Task: estimate the r2SCAN result for MgP4 (P41212).
Answer: shear modulus 41.6 GPa, Young's modulus of elasticity 102 GPa, Poisson's ratio (μ) 0.23, ρ_calc 2.50 g/cm^3, inverse volume compressibility 63.1 GPa and universal anisotropy 0.17
As measured, MgP4 (CdP4 type, P21/c) has a density of 2.56 g/cm³ (powder, directly measured density).

Q: What does r²SCAN+rVV10 give for Br2Rb5Te2 (Cmce, orthorhombic)?
A: The net magnetization is 0.11 μB per atom.

Task: estimate the r2SCAN result for Ni2PdSc3 (P4/mmm, tetragonal).
Answer: stiffness matrix element C11 179 GPa, stiffness matrix element C12 83.9 GPa, stiffness matrix element C13 90.6 GPa, stiffness matrix element C33 177 GPa, stiffness matrix element C44 47.8 GPa and stiffness matrix element C66 50.8 GPa

Task: estimate the r²SCAN+U result for NaO2Ti (C2/m, monoclinic).
Answer: atomic volume 11.0 A^3/atom

Q: What does r2SCAN give for Al4Ga3La2Mg (P-4m2, tetragonal)?
A: The atomic volume is 21.1 A^3/atom.

Q: What does r2SCAN give for Cu6Pd12Sn (R-3, rhombohedral)?
A: The Drude plasma frequency is 3.76 eV, the r.m.s. Fermi speed is 3.70 ×10⁵ m/s, the figure of merit ρ_0λ is 16.2 ×10⁻¹⁶ Ω m², the ω_p,min is 3.31 eV, the max. plasma freq. is 4.52 eV and the ρλ along the most favorable axis is 11.5 ×10⁻¹⁶ Ω m².

Task: estimate the r2SCAN result for Ir4La6Pd (I-42m, tetragonal).
Answer: bare Drude plasma energy 3.04 eV, minimum Drude plasma frequency over polarization directions 2.73 eV, energy of the lowest-lying plasmon 11.39 eV, solar-weighted absorptance of an optically thick sample 46 %, VLT (10 nm film) 21 % and hyperbolic bandwidth 0.00 eV

Q: What does r2SCAN give for TaNiZn (P-62m)?
A: The spectral position of the reflectivity minimum is 500 nm and the R at the reflectance dip is 53 %.

Task: estimate the r2SCAN result for Cu2LaNi (P-1, triclinic).
Answer: ρλ figure of merit along the worst transport axis 25.3 ×10⁻¹⁶ Ω m²

Task: estimate the r²SCAN+rVV10 result for Cl6NaNpRb (P-31c, trigonal).
Answer: hole effective mass along the c axis 44 m_0

Q: What does r2SCAN give for LaN3Ta (P1, triclinic)?
A: The computed E_g^dir (with SOC) is 1.80 eV.

Task: estimate the r²SCAN+rVV10 result for AsCu2K4Sb (Amm2, orthorhombic).
Answer: minimum copper–arsenic bond distance d_min 2.31 Å, minimum copper–antimony bond distance d_min 2.50 Å, NN K–K separation 3.29 Å and minimum potassium–arsenic bond distance d_min 3.43 Å